Calculated properties

- NaScCdCl6 (space group P3): r2SCAN+SOC formation energy per atom -1.86 eV/atom
- Ba2Ga3Si (space group P6/mmm): r2SCAN c 5.131 Å, ρ_calc 5.095 g/cm3, mean nearest-neighbour distance 2.845 Å, shortest bond length from Ba to its first coordination sphere 3.575 Å, longest center-to-vertex distance in the Ba coordination polyhedron 3.600 Å
- monoclinic Y₂H₂SeS₃ (space group Pm), +1.5% uniaxial strain along [010], other dimensions held: rVV10 lowest optical-branch frequency at the BZ center (negative for an imaginary mode) 61.29 1/cm
- orthorhombic Ag₂B (space group Pnnm): PBEsol (remark: doubtful: it relaxed to a cell whose proportions differ from the given one's by over 8%; without LO-TO splitting) highest optical phonon frequency at Γ 470 1/cm
- tetragonal CuIn₃P₂S₂ (space group P4̄m2): PBEsol (remark: without LO-TO splitting) highest optical phonon frequency at Γ 336 1/cm
- tetragonal ZrVAl₂ (space group P4/mmm): WC (remark: doubtful) average vF 3.545 10⁵ m/s
- hexagonal Sc₃RuAl₃Sn₂ (space group P6̄2m): r2SCAN+rVV10 (remark: doubtful: it includes the strain energy of another functional's geometry) formation energy per atom -0.70 eV/atom
- triclinic LiAgGa₂Se₃Te (space group P1), on the lattice of LiAgAl2Se3Te: N12 calculated band gap 1.24 eV
- orthorhombic Cu₂GeS₃ (space group Imm2), -1.5% uniaxial strain along [010]: PBEsol DOS within ~0.2 eV of EF 0.102 states/eV per atom, strain-induced change in total energy 1.409 meV/atom, σ (uniaxial, tension positive) -1.653 GPa
- trigonal AlInWO₆ (space group P312): SevenNet-0+D3(BJ) (machine-learned potential) bulk modulus 211 GPa
- orthorhombic K₂PtP₂ (space group Cmcm): r2SCAN ρ_calc 4.210 g/cm3, mean nearest-neighbour distance 2.670 Å, unit-cell parameter a 6.298 Å, cell length b 13.98 Å, c 6.007 Å, avg. 1NN shell distance (K site) 3.540 Å
- TiSiC2 (space group P-4m2), -1% uniaxial strain along [001]: r2SCAN mean transverse strain ε_trans 0.327 %
- monoclinic Ca₃Zn₂P₄ (space group C2/m): MACE-MPA-0 (machine-learned potential) arithmetic mean of the Voigt and Reuss shear moduli 36.23 GPa, isotropic Young's modulus in the Voigt–Reuss–Hill (VRH) scheme 90.15 GPa, max. Γ phonon freq. (computed cell) 367.0 1/cm, Poisson's ratio νH in the Hill approximation 0.244, polycrystalline longitudinal sound velocity 5.662 km s⁻¹, vt (polycrystal) 3.294 km s⁻¹
- brookite TiO₂ (space group Pbca), +0.8% uniaxial strain along [001]: PET-OMat-S+D3(BJ) (machine-learned potential) strain-induced change in total energy 0.397 meV/atom, σ (uniaxial, tension positive) 1.569 GPa
- GaBr2I (space group P63/mmc), -1.5% biaxial strain in the (11-20) plane: LDA (remark: doubtful: it relaxed to a cell whose proportions differ from the given one's by over 8%) volume 35.3 A^3/atom
- hexagonal La₂AuZnSi₂ (space group P6̄m2): SevenNet-0 (machine-learned potential) stiffness matrix element C44 21.49 GPa, Poisson's ratio νH in the Hill approximation 0.369, polycrystalline longitudinal sound velocity 3.812 km s⁻¹, vt (polycrystal) 1.736 km s⁻¹, θD from elastic constants 204.7 K